When near-interface N vacancy in SiO2/GaN(1-100) (0.6 Å into the GaN from interface 2, at a site bonded to 3 Ga + 1 Si) is calculated with TASK (remark: one site in one model; the defect moves or rebonds away from this site; the same calculation in HSE06 missed its lab check), the defect transition level (+1/-1) above E_V of GaN is 2.52 eV.
We ran DFT-r2SCAN on near-interface N vacancy in Al2O3/GaN(0001) (1.5 Å into the GaN from interface 1, the Ga face, (0001), of GaN against Al2O3, at a site bonded to 4 Ga) (remark: one site in one model; one charge is only metastable; not converged with the cell's size; the same calculation in HSE06 missed its lab check) and found that its defect transition level (-1/-2) above E_V of GaN is 3.42 eV, its defect transition level (-1/-3) above E_V of GaN is 3.46 eV and its defect transition level (-2/-3) above E_V of GaN is 3.51 eV.
When H_i near the interface of Al0.25Ga0.75N grown pseudomorphically on GaN(0001) (0.1 Å into the Al0.25Ga0.75N from interface 2, the N face, (000-1), of GaN against Al0.25Ga0.75N, bonded to 1 Ga + 1 N at charge +1, bonded to 1 Al + 2 Ga at charge -1) is calculated with DFT-r2SCAN (remark: one site in one model; one charge is only metastable; the same calculation in HSE06 missed its lab check), the defect transition level (+1/0) above E_V of GaN is 2.95 eV.
We ran DFT-HSE06 on a silicon dangling bond back-bonded to three nitrogen atoms near the interface of Si3N4 on polar GaN faces (5.1 Å into the amorphous Si3N4 from interface 2, the N face, (000-1), of GaN against Si3N4) (remark: one site in one model; the glass itself may hold the carrier; this method missed its lab check) and found that its defect transition level (0/-1) above E_V of GaN is 2.92 eV, its (0/-1) charge transition level below the CBM of GaN is 0.29 eV, its (0/-1) charge transition level above the a-Si3N4 VBM is 2.49 eV and its (0/-1) charge transition level below the CBM of amorphous Si3N4 is 1.96 eV.